When Al-site Fe in ruthenium aluminide (Pm-3m, No. 221) is calculated with optB86b-vdW on r2SCAN geometries (remark: not checked against measurements), the Fe impurity formation energy, referenced to bulk Fe and bulk Al is 1.34 eV.

We ran DD-r2SCAN + one-dimensional multiphonon theory with HSE06 coupling on O-site C in beta-gallium oxide (at the O site with 3 Ga neighbors (average distance 1.91 Å), spin moment 1 μB in the +3 charge state and 0 μB in the +2 charge state, with the +3 charge state in a metastable structure) (remark: it has rearranged away from the named sites; one charge is never the lowest (negative U); from an extrapolated curve; other routes probably dominate; such values missed their lab check badly, and real capture can be far faster) and found that its electron capture cross-section σn at 300 K via direct multiphonon emission, defect charge q = +3 before capture is 1.5e-18 cm².

We ran ωB97M-V//r2SCAN+rVV10 on tetrakis(dimethylamido)molybdenum adsorbed on OH-terminated amorphous SiO2 (4.1 OH nm⁻²) (1.45 nm² supercell) (remark: not checked against measurements; one patch of a glass that a learned potential made; the slab has a lower form) and found that its energy of molecular adsorption, with negative values meaning bound is -1.30 eV.

We ran RPBE on Ru5 cluster on Cu(100) (without surface reaction) (remark: the same calculation in r2SCAN+rVV10 missed its lab check; its magnetic state differs between methods) and found that its energy of the heaped or upright form less the flat-lying form is -0.11 eV.